Mo(110), with half a layer of O in threefold hollows (2×1), reaction aniline → C6H6N* + H* (by C-H scission, on the surface's metal atoms), 1.12 nm² cell by RPBE//r2SCAN+rVV10 (remark: not checked against measurements) -> reaction energy to the adsorbed products relative to the separated reactants (annealed surface) 0.56 eV
decomposition of adsorbed SiHCl to adsorbed SiH and adsorbed Cl on the silicon-terminated (10-11) face of hexagonal MoSi2 by optB88-vdW//rev-vdW-DF2 (remark: not checked against measurements) -> reaction energy with each species adsorbed separately -0.41 eV
I* + Si2H6* → HI* + SiH3SiH2* on Si-terminated TaSi2(10-12) by rev-vdW-DF2 (remark: not checked against measurements; an adsorbate has partly split; the surface itself rearranges) -> reaction energy with each species adsorbed separately 1.21 eV
elementary step Ir(CH2CHCH2)(CO)3* + O* → Ir(CO)3* + CH2CH(CH2)O* on Ir(211) by r2SCAN+rVV10//rev-vdW-DF2 (remark: this method puts whole depositions too far uphill) -> reaction energy with each species adsorbed separately -0.94 eV
reaction Ta(NH3)Cp(CO)2* → TaCp(CO)2* + NH3* on N-terminated ε-TaN(10-11) by RPBE//rev-vdW-DF2 (remark: this method puts whole depositions too far uphill; a bond is so stretched that an adsorbate may be little more than its pieces; a pose with a barely broken bond is lower) -> reaction energy with each species adsorbed separately -1.04 eV
clean Ru(0001), reaction HfCpCl3 → Hf(C5H5)Cl2* + Cl* (HfCpCl3 = trichloro(cyclopentadienyl)hafnium) at a full inhibitor layer of aniline (bound by aniline → C6H6N* + ½ H2; 1.9 per nm²), 1.57 nm² cell by rev-vdW-DF2//r2SCAN+rVV10 (remark: not checked against measurements; the inhibitors move aside, over an unknown barrier) -> energy change of reaction from isolated reactants to adsorbed products -1.00 eV
the reaction PH2* → PH* + H* on Al/Co-terminated CoAl(110) by RPBE//rev-vdW-DF2 (remark: not checked against measurements) -> reaction energy with each species adsorbed separately -0.21 eV
the reaction SiHCl2* → SiCl2* + H* on Si-terminated NiSi2(111) by optB88-vdW//rev-vdW-DF2 (remark: not checked against measurements) -> reaction energy with each species adsorbed separately 0.21 eV
the reaction CHCHC* → CHC* + CH* on Ni(111) by rev-vdW-DF2 (remark: not checked against measurements) -> reaction energy with each species adsorbed separately -0.06 eV
cyclo[CH(SiI3)CHCHCHCH]* → cyclo[CH(SiI2)CHCHCHCH]* + I* on Ni/Si-terminated NiSi(111) by RPBE//rev-vdW-DF2 (remark: not checked against measurements) -> reaction energy with each species adsorbed separately -1.07 eV
Cu2O(100) with 5.6 bridging OH per nm² (a model of copper's native oxide), reaction MoF6 → MoF5* + F*, 1.43 nm² cell by optB88-vdW//r2SCAN+rVV10 (remark: not checked against measurements) -> energy change of reaction from isolated reactants to adsorbed products -0.88 eV
CCCC* dissociation into CCC* and C* on Rh(211) by RPBE//rev-vdW-DF2 (remark: not checked against measurements) -> reaction energy with each species adsorbed separately -0.33 eV
(0001)-oriented α-Al2O3 with a hydroxylated surface, 15.3 bridge-bonded OH per nm², reaction O-H* + O-SiCl3* → (O)2SiCl2* + HCl (later ligand exchange; following O-H* + SiCl4 → O-SiCl3* + HCl; the grafted Si is bonded to one O of the surface), 1.37 nm² cell by HSE06-D3(BJ)//r2SCAN+rVV10 (remark: not checked against measurements) -> energy change of reaction, final state = separated products 0.84 eV, E_rxn to the isolated products, best site sampled 0.54 eV, reaction energy to the adsorbed products, before desorption 0.30 eV, energy needed to release the adsorbed product into the gas phase 0.54 eV
Si(100)-(2×1) slab fully H-capped at the dimers, one H per dimer atom, etch step (*Si)2(*SiH)SiCl + HCl(g) → (*Si)(*SiH)SiCl2 + *SiH (HCl breaking the Si-Si back bond), 1.18 nm² cell by rev-vdW-DF2//r2SCAN+rVV10 (remark: not checked against measurements; other bonds change too) -> E(product) − E(separated reactants) -0.11 eV
amorphous Si2N2O surface with 1.7 NH2/nm², 3.4 OH/nm² and 3.4 NH/nm², etch step (*NH)(*O)SiF2 + HF(g) + H2O(g) → (*O)SiF3···*NH2 + H2O(g) (HF adding across the Si-N back bond, with H2O as the proton's relay; once the site has reacted with 1 HF), at the Si that starts bonded to F at 1.58, F at 1.60, O at 1.62 and N at 1.68 Å, 1.18 nm² cell by RPBE//r2SCAN+rVV10 (remark: not checked against measurements; its edge-sharing tetrahedra may be unusually reactive; one patch of a glass that a learned potential made; one site of one small amorphous model; other bonds change too; the surface is metastable, as it has a lower form) -> ΔE (separated reactants → separated products) -0.22 eV, energy of the adsorbed products relative to the separated reactants -0.47 eV, energy required to desorb the volatile reaction product 0.25 eV
the reaction CH3NH2* → CH3* + NH2* on Al-terminated RuAl(100) by optB88-vdW//rev-vdW-DF2 (remark: not checked against measurements; the program warned about an electronic state) -> reaction energy with each species adsorbed separately -1.04 eV
SiH2Cl2* → SiHCl2* + H* on C49 TiSi2(021) (Si-terminated, a < c < b setting) by optB88-vdW//rev-vdW-DF2 (remark: not checked against measurements) -> reaction energy with each species adsorbed separately -0.89 eV
reaction cyclo[CH2CH2CH2CH2CH2CH2]* → cyclo[CH2CH2CH2CH2CH2CH]* + H* on Al-terminated γ-TiAl(110) by RPBE//rev-vdW-DF2 (remark: not checked against measurements) -> reaction energy with each species adsorbed separately 0.43 eV
hydroxylated anatase TiO2(001), with 4.7 terminal OH per nm², reaction O-H* + MoO2Cl2 → O-MoO2Cl* + HCl (first ligand exchange), 1.28 nm² cell by ωB97M-V//r2SCAN+rVV10 (remark: not checked against measurements) -> ΔE_rxn from the separated reactants to the separated products -0.18 eV, reaction energy from separated reactants to separated products, best site found -0.50 eV, reaction energy ΔE, separated reactants → adsorbed products (before desorption) -0.56 eV, energy needed to release the adsorbed product into the gas phase 0.39 eV
H2* + F* → HF* + H* on W(110) by RPBE//rev-vdW-DF2 (remark: not checked against measurements) -> reaction energy with each species adsorbed separately 0.43 eV
model native oxide of W: a-WO3, 4.1 OH nm⁻², reaction MoF6 → MoF5* + F*, 1.46 nm² cell by optB88-vdW//r2SCAN+rVV10 (remark: not checked against measurements; one patch of a glass that a learned potential made) -> energy change of reaction from isolated reactants to adsorbed products -1.00 eV
clean Si(001)-2×1, strained by −3.0% in its plane, reaction Ge (adatom) + Si (top layer) → Ge (top layer) + Si (adatom) (an adatom's exchange into the top layer), 2.22 nm² cell by r2SCAN+rVV10 (remark: not checked against measurements) -> energy of the products relative to the reactants 0.30 eV, ΔE_r to the product at the lowest-energy site found 0.06 eV
amorphous MoO3 with 4.1 OH/nm² (model of the native oxide on Mo), reaction [C2H3O2]* + Hf(NMe2)4 → NMe2* + [C2H3O2]Hf(NMe2)3* (Hf(NMe2)4 = tetrakis(dimethylamido)hafnium) at a full inhibitor layer of acetic acid (bound by AcOH + OH* → C2H3O2* + H2O; 4.1 per nm²), less one molecule per cell,, 1.46 nm² cell by optB88-vdW//r2SCAN+rVV10 (remark: not checked against measurements; a structure isn't fully relaxed; one patch of a glass that a learned potential made; the reference layer relaxed to a lower form) -> energy change of reaction from isolated reactants to adsorbed products -2.04 eV
the reaction CH2CC* → CH2C* + C* on Ru/Si-terminated CsCl-type RuSi(110) by rev-vdW-DF2 (remark: not checked against measurements) -> reaction energy with each species adsorbed separately 0.08 eV